Computed values

Ca2ScPt7P3 (I-4m2, no. 119), V_{Pt}⁰ center (site 3 of 4), 26-atom simulation cell by DFT (r2SCAN) -> mean density of states in a window of roughly ±0.4 eV centred on EF 0.326 states/eV per atom
Sc3AsTe2 (C2/c, no. 15), Te_{Sc}⁰ center (site 2 of 2), 36-atom cell, μi = μi(pure element) by PET-OMAD-S (machine-learned potential) -> defect formation energy 3.4 eV
HfIrCu4 (F-43m, no. 216), Cu_{Ir}⁰ center, 24-atom simulation cell by DFT (r2SCAN) -> average outward displacement of the defect's nearest neighbors 0.001 Å, greatest distance moved by any host atom 0.052 Å
Cd2Zn3Se5 (I-4m2, no. 119), (1 0 0) facet, 8.2 Å thick by DFT (LDA) -> VBM depth below vacuum 5.7 eV
TiCoAl (Cmcm, no. 63), (0 0 1) facet, 6.0 Å thick by hybrid DFT (HSE06) -> mean density of states in a window of roughly ±0.2 eV centred on EF 0.375 states/eV per atom
BaH2TeO2F4 (Pmn21, no. 31) by r2SCAN+D3(BJ)-ATM -> formation enthalpy -2.3 eV per atom
Al2CO (I-42d), F substituting for O, 1 in 8 by DFT (r2SCAN) -> unit-cell parameter a 4.429 Å, c 9.229 Å, average distance from the dopant site to its 4 nearest neighbors 2.150 Å, change in average atomic volume 1.559 %
Zr5Co2Ga (I4/mcm, no. 140), Li_{Ga} center, sublattice concentration 1/4 by PET-MAD-S 1.6 (machine-learned potential) (remark: doubtful: it relaxed to a cell whose proportions differ from the given one's by over 8%) -> substitution energy E_sub 2.1 eV
NaGeSb (P63mc), (10-10) surface, 7.0 Å film by DFT (LDA) -> VBM depth below vacuum 3.8 eV
NiCu5Al4 (P3m1, no. 156) by DFT (PBEsol) -> mean density of states in a window of roughly ±0.4 eV centred on EF 0.501 states/eV per atom
Zn8SSe7 (P1, no. 1), V_{Se}⁰ center (site 1 of 5), 32-atom cell, μi = μi(pure element) by r2SCAN+rVV10 -> defect formation energy 3.9 eV
MgY2Ni9 (R3m, no. 160) by vdW-DF-cx -> computed energy gap 0.0 eV
Ba3Sr2CaPd3Ag3 (C2, no. 5) by DFT (r2SCAN) -> average distance from Sr to its 7 nearest neighbors 3.332 Å, average distance from Ca to its 7 nearest neighbors 3.274 Å
Ca2Ga2Al5 (P4/mmm, no. 123) by HSE12s -> mean density of states in a window of roughly ±0.4 eV centred on EF 0.279 states/eV per atom
MgCd3STe3 (R3m, no. 160), (11-20) facet, 6.7 Å thick by DFT (r2SCAN) -> specific surface energy 0.3 J m-2
CoNi4 (I4/m, no. 87), (1 1 0) facet, 3.9 Å thick by TM (remark: doubtful: it includes the strain energy of another functional's geometry) -> specific surface energy 3.2 J m-2
germanium diselenide (GeSe2) (I-42d, no. 122), Pd_{Ge} center, sublattice concentration 1/16 by r2SCAN+rVV10 -> total spin moment ms of the cell 2 μB, largest on-site spin moment 0.471 μB
Au2Al (I41/amd), neutral H interstitial, 30-atom cell, Au-rich by MS-B86bl (remark: doubtful: it includes the strain energy of another functional's geometry) -> defect formation energy 1.0 eV
indium(III) chloride (InCl3) (C2/m, no. 12) by HSE06+D3 -> bulk modulus 13 GPa
NiCu (P63/mmc), neutral Cu vacancy, 36-atom cell by DFT (r2SCAN) -> average outward displacement of the defect's nearest neighbors -0.029 Å, greatest distance moved by any host atom 0.038 Å
Na3TeH (P63/mmc, no. 194), P_{Te} center, sublattice concentration 1/6 by PBEsol+SOC -> total spin moment ms of the cell 0.982 μB, largest on-site spin moment 0.277 μB, magnitude of the largest atomic orbital magnetic moment 0.005 μB
Fe4Pd5 (I4/mmm, no. 139) by hybrid DFT (HSE06) -> net spin moment 1.7 μB per atom
Ni2CuAl3 (P21/m, no. 11) by vdW-DF2 -> mean density of states in a window of roughly ±0.4 eV centred on EF 0.288 states/eV per atom
Nb2CSe2 (P-3m1, no. 164), two-dimensional crystal, 2-layer-thick film by r2SCAN+D3(BJ) -> computed energy gap 0.0 eV
Hf5Fe4Cu (P4/mmm) by DFT (LDA) -> mean density of states in a window of roughly ±0.2 eV centred on EF 0.558 states/eV per atom
Mg8ScPt6 (R-3), (0001) surface, 10.8 Å film by DFT (r2SCAN) -> nearest-neighbor distance averaged over all atoms 2.688 Å, vertical distance between the film's topmost and bottommost nuclei 9.120 Å, shortest nearest-neighbor distance 2.686 Å
InGa5P6 (Pmm2, no. 25), Zn_{Ga} center (site 3 of 3), sublattice concentration 1/10 by WC (remark: doubtful: it includes the strain energy of another functional's geometry) -> substitution energy E_sub 0.8 eV
Ta4Mn6NiAu (P-3m1) by DFT (PBEsol) -> atomic volume 13 Å³ per atom
Pd9CuBi2 (P4/mmm, no. 123), In_{Pd} center (site 4 of 4), sublattice concentration 1/18 by TM -> mean density of states in a window of roughly ±0.4 eV centred on EF 0.429 states/eV per atom
La4ZnAl2 (R-3m, no. 166) by DFT (PBEsol) (remark: without LO-TO splitting) -> ω_max(Γ) 229 1/cm
BaIrRhB2 (I-4m2, no. 119), (1 0 0) facet, 5.8 Å thick by hybrid DFT (HSE06) (remark: doubtful: it includes the strain energy of another functional's geometry) -> specific surface energy 1.7 J m-2
HfTiSSe3 (Pm, no. 6), two-dimensional crystal, 2-layer-thick film by HISS+SOC -> computed minimum direct energy gap 0.846 eV